Crystal; Space group; Theory; Result
Se4SiSr2; Pnma; r2SCAN+rVV10; "mean net atomic charge of Sr from Bader analysis 1.54 e; mean net atomic charge of Si from Bader analysis 2.27 e; mean net atomic charge of Se from Bader analysis -1.34 e"
Au2PdSn; P4/mmm; r2SCAN; "unscreened Drude plasma energy 6.66 eV; plasmonic quality factor −ε1/ε2 at 633 nm 0.41; solar energy absorption of an opaque layer 35 %; visible light transmission (VLT) through a 10 nm film 36 %; hyperbolic spectral bandwidth Δ(ħω) 0.00 eV; average interband ε₂ between 800 and 2500 nm 26"
O9P2Sn4; P21/c; r2SCAN; "Sn 5s PDOS per atom integrated over occupied states 1.7; normalized first moment of the occupied Sn 5s projected density of states about the VBM -3.78 eV; Sn 5p PDOS per atom integrated over occupied states 1.1; normalized first moment of the occupied Sn 5p projected density of states about the VBM -3.46 eV; P 3p PDOS per atom integrated over occupied states 1.1; normalized first moment of the occupied P 3p projected density of states about the VBM -6.30 eV"
WO3N2H4; P3221; r2SCAN+U+rVV10; bulk elastic modulus 38 GPa
AlNiPt2; Fm-3m; r2SCAN; average nickel spin moment with its induced spin polarisation included 0.41 μ_B
Ta2MoCo; P4/mmm; r2SCAN; "Ta 5d PDOS per atom integrated over occupied states 4.0; mean energy of the filled tantalum 5d states measured from the Fermi level -2.51 eV; Mo 4d PDOS per atom integrated over occupied states 5.4; mean energy of the filled molybdenum 4d states measured from the Fermi level -2.27 eV; Co 3d PDOS per atom integrated over occupied states 7.7; mean energy of the filled cobalt 3d states measured from the Fermi level -2.64 eV"
K3Pb2S6U; C2/m; r2SCAN+rVV10; "electron density-of-states effective mass 2.8 m0; electron effective density of states (Nc) at room temperature 1.2e+20 cm^-3; energy offset of the next same-spin conduction band 0.00 eV; opposite-spin CB edge relative to the overall CB minimum 0.32 eV; DOS effective mass m*_DOS (holes) 23 m0; hole effective density of states (Nv) at room temperature 2.8e+21 cm^-3"
Cl5InSrTl2; Cmc21; r2SCAN+rVV10; "formation energy relative to the convex hull 104 meV atom⁻¹; cohesive energy (E_coh) 3.41 eV per atom; calculated density 4.24 g/cm³; formation energy E_f calculated with spin–orbit coupling (SOC) -1.609 eV per atom"